DFT results

With HISS+SOC, we obtain for LiCaRuGa3 in R3m (+0.75% biaxial strain in the (0001) plane) a DOS within ~0.2 eV of EF of 0.393 states/eV per atom, an elastic strain energy of 0.937 meV per atom and an avg. in-plane stress (+ = tension) of 1.089 GPa.